* La6CoRh [R-3]: r²SCAN nearest neighbours (La–Co) 2.77 Å, nearest neighbours (La–Rh) 2.87 Å
* PdBi intermetallic [P6_3/mmc, No. 194]: r²SCAN nearest neighbours (Pd–Bi) 2.85 Å
* Zr2Rh4Zn3 intermetallic [C2/m, No. 12]: r²SCAN nearest neighbours (Zn–Zn) 2.62 Å, nearest neighbours (Rh–Zn) 2.64 Å, nearest neighbours (Zr–Rh) 2.69 Å
* BaPdAg2In4 intermetallic [R-3m, No. 166]: r²SCAN nearest neighbours (Ag–In) 2.82 Å, nearest neighbours (Pd–In) 2.88 Å, nearest neighbours (Ba–In) 3.56 Å
* La2Cl3 [C2/m]: r2SCAN+rVV10 nearest neighbours (La–Cl) 2.85 Å
* sodium tin selenide (Na6Sn2Se7) [C2/c, No. 15]: r2SCAN+rVV10 nearest neighbours (Sn–Se) 2.50 Å, nearest neighbours (Na–Se) 2.86 Å
* TlHg2MnCl8 [P-1]: r2SCAN+U+rVV10 nearest neighbours (Mn–Cl) 2.26 Å, nearest neighbours (Hg–Cl) 2.48 Å, nearest neighbours (Tl–Cl) 3.23 Å
* Sr4PtAg intermetallic [C2/c, No. 15]: r²SCAN nearest neighbours (Sr–Pt) 2.95 Å, nearest neighbours (Sr–Ag) 3.27 Å
* BaMgZnGa intermetallic [R3m, No. 160]: r²SCAN nearest neighbours (Mg–Zn) 2.72 Å, nearest neighbours (Mg–Ga) 2.74 Å, nearest neighbours (Ba–Zn) 3.52 Å
* La14ScSn intermetallic [P4/mmm, No. 123]: r²SCAN nearest neighbours (La–Sn) 3.59 Å, nearest neighbours (La–La) 3.60 Å, nearest neighbours (La–Sc) 3.63 Å
* HgCr2(P2O7)2 [P-1, No. 2]: r2SCAN+U nearest neighbours (P–O) 1.49 Å, nearest neighbours (Cr–O) 1.92 Å, nearest neighbours (Hg–O) 2.14 Å
* FrKBr2 [R-3m]: r2SCAN+rVV10 nearest neighbours (K–Br) 3.31 Å, nearest neighbours (Fr–Br) 3.65 Å
* strontium iridium nitride (SrIrN) [P4_2/mmc, No. 131]: r²SCAN nearest neighbours (Ir–N) 1.88 Å, nearest neighbours (Sr–N) 2.73 Å
* molybdenum(III) fluoride [Pm-3m, No. 221]: r2SCAN+U nearest neighbours (Mo–F) 2.06 Å
* BaDy2CoO5 [Pnma]: r2SCAN+U nearest neighbours (Co–O) 2.00 Å, nearest neighbours (Dy–O) 2.30 Å, nearest neighbours (Ba–O) 2.70 Å
* La5CoGa intermetallic [C2/c, No. 15]: r²SCAN nearest neighbours (La–Co) 2.46 Å, nearest neighbours (La–Ga) 3.10 Å
* titanium germanide (Ti5Ge4) [P4_12_12, No. 92]: r²SCAN nearest neighbours (Ti–Ge) 2.50 Å
* C14 LuMg2 [P6_3/mmc, No. 194]: r²SCAN nearest neighbours (Mg–Mg) 2.90 Å, nearest neighbours (Lu–Mg) 3.46 Å
* Cs2Mg(SeO3)2 [R-3m]: r²SCAN nearest neighbours (Se–O) 1.71 Å, nearest neighbours (Mg–O) 2.17 Å, nearest neighbours (Cs–O) 3.18 Å
* rubidium potassium palladium oxide (Rb2K2PdO4) [C2/m, No. 12]: r²SCAN nearest neighbours (Pd–O) 1.94 Å, nearest neighbours (K–O) 2.61 Å, nearest neighbours (Rb–O) 2.81 Å
* SrZn2Al2 intermetallic [P4/mmm, No. 123]: r²SCAN nearest neighbours (Zn–Zn) 2.58 Å, nearest neighbours (Zn–Al) 2.64 Å, nearest neighbours (Sr–Zn) 3.24 Å
* thallium aluminum chromium oxide (TlAlCr2O8) [C2/m, No. 12]: r²SCAN nearest neighbours (Cr–O) 1.60 Å, nearest neighbours (Al–O) 1.88 Å, nearest neighbours (Tl–O) 2.87 Å
* Ti5MoIr4 intermetallic [P4/mmm, No. 123]: r²SCAN nearest neighbours (Ti–Ir) 2.65 Å, nearest neighbours (Ti–Mo) 2.68 Å
* sodium nickel oxide (Na2NiO3) [Fddd, No. 70]: r2SCAN+U nearest neighbours (Ni–O) 1.91 Å, nearest neighbours (Na–O) 2.18 Å
* calcium hafnium zirconium nitride (CaHf3Zr2N6) [C2/m, No. 12]: r²SCAN nearest neighbours (Hf–N) 2.21 Å, nearest neighbours (Zr–N) 2.32 Å, nearest neighbours (Ca–N) 2.39 Å
* zirconium zinc aluminum nitride (Zr4ZnAlN2) [P-6m2, No. 187]: r²SCAN nearest neighbours (Zr–N) 2.25 Å, nearest neighbours (Zr–Zn) 2.93 Å, nearest neighbours (Zr–Al) 2.98 Å
* MnCoGe [P-62m]: r²SCAN nearest neighbours (Co–Ge) 2.34 Å, nearest neighbours (Mn–Ge) 2.56 Å
* YGa2Sn intermetallic [P4/mmm, No. 123]: r²SCAN nearest neighbours (Ga–Sn) 3.09 Å, nearest neighbours (Y–Ga) 3.09 Å
* TiNbRu intermetallic [Cmcm, No. 63]: r²SCAN nearest neighbours (Ti–Ru) 2.66 Å, nearest neighbours (Nb–Nb) 2.71 Å
* rubidium lead neptunium oxide (Rb3PbNp2O9) [P-3m1, No. 164]: r²SCAN nearest neighbours (Np–O) 2.01 Å, nearest neighbours (Pb–O) 2.32 Å, nearest neighbours (Rb–O) 3.03 Å
* Ag3ReBr2Cl6 [C2/m]: r2SCAN+rVV10 nearest neighbours (Re–Cl) 2.33 Å, nearest neighbours (Ag–Br) 2.61 Å, nearest neighbours (Ag–Cl) 2.75 Å
* strontium palladium silicide (SrPd4Si2) [P4_2/mnm, No. 136]: r²SCAN nearest neighbours (Pd–Si) 2.47 Å, nearest neighbours (Sr–Si) 3.05 Å